Calculations on a freestanding sheet of TeAsCl in P3m1, trigonal (1 layer) with MS0 yield an electron effective mass of 0.17 mₑ.
With r2SCAN+rVV10, we obtain for BaSrTl₄S₄ in P2/m, monoclinic (remark: doubtful) an electron effective mass of 0.50 mₑ.
With GGA-PBEsol, we obtain for YLuZn₂P₂O₂ in P2/m, monoclinic an electron effective mass of 0.37 mₑ.
Calculations on CdNb₂O₆ in C2/m, monoclinic with GGA-PBEsol yield an electron effective mass of 1.42 mₑ.
Calculations on Lu₂MoO₆ in I-42m, tetragonal with mBEEF yield an electron effective mass of 2.85 mₑ.
Calculations on CsZnInP₂ in C2/m, monoclinic with r2SCAN+D3(BJ)-ATM yield an electron effective mass of 0.39 mₑ.
With r²SCAN, we obtain for MgSn₄ZnO₆ in Cm, monoclinic an electron effective mass of 0.53 mₑ.
Calculations on BeZn₃Se₂S₂ in Cmm2, orthorhombic with r²SCAN yield an electron effective mass of 0.22 mₑ.
With HSEsol+SOC, we obtain for Pb2Cd2S3Te in Cm an electron effective mass of 0.27 mₑ.
Calculations on Cd₄ZnTe₅ in I-4, tetragonal with r²SCAN yield an electron effective mass of 0.09 mₑ.
With r²SCAN, we obtain for Mg₂Cu₄SiGeS₆Se₂ in Cm, monoclinic an electron effective mass of 0.28 mₑ.
Calculations on ZnHfO3 in R3c with AK13 yield an electron effective mass of 0.52 mₑ.
Calculations on a sheet of Al3B5N5P3 in Cm (2 layers) with r2SCAN+D3(BJ)-ATM yield an electron effective mass of 0.62 mₑ.
Calculations on Bi5SbTe4S5 in Cm with r2SCAN+D4 yield an electron effective mass of 0.19 mₑ.
With LDA, we obtain for RbAgS₃ in C2/c, monoclinic an electron effective mass of 0.32 mₑ.
Calculations on LiGaSeS in I212121 with MGGAC yield an electron effective mass of 0.40 mₑ.
With r²SCAN, we obtain for SrLaNSe in Pca2₁, orthorhombic an electron effective mass of 0.73 mₑ.
Calculations on ZrSHCl in R3m, rhombohedral with LDA yield an electron effective mass of 0.92 mₑ.
With r2SCAN-L, we obtain for ZrNiGe half-Heusler an electron effective mass of 0.72 mₑ.
With HSE06+D3(BJ), we obtain for In₃Ga₃STe₅ in Cm, monoclinic an electron effective mass of 0.35 mₑ.
Calculations on Mg₂SnSiAs₄ in I-4, tetragonal with mTASK yield an electron effective mass of 0.49 mₑ.
Calculations on Al₂Te₂ClI in P1, triclinic with r2SCAN+rVV10 yield an electron effective mass of 0.38 mₑ.
Calculations on Zn₂GaPN₄ in Pmn2₁, orthorhombic with r²SCAN yield an electron effective mass of 0.29 mₑ.
Calculations on CaYO2Cl in C2/m with LDA yield an electron effective mass of 0.43 mₑ.